DFT results

| crystal | system | theory | remark | relaxed depth of the He that stays (below the host's highest atom, negative above it) [Å] | distance from the He that stays to the nearest W atom (after relaxing) [Å] | number of the slab's bonds left broken (between the atoms that remain, after relaxing) | number of new bonds in the slab (between the atoms that remain, after relaxing) |
|---|---|---|---|---|---|---|---|
| bare W(100) | one impact of a neutral 25 eV He atom, incident along the normal, on a line that passes 1.16 Å from W at the top and 1.63 Å from W at the top, slab at 0 K | r2SCAN molecular dynamics | not checked against measurements; a longer run might end differently; one trajectory, not a mean | 2.2 | 1.75 | 1 | 0.00 |